Computed values

crystal, space group, system, functional, average electronic part of the relative permittivity, directionally averaged long-wavelength refractive index
Rb2SeCl4IBr, No. 107, +2.4% biaxial strain in the (110) plane, r²SCAN+D3(BJ)-ATM, 3.688, 1.920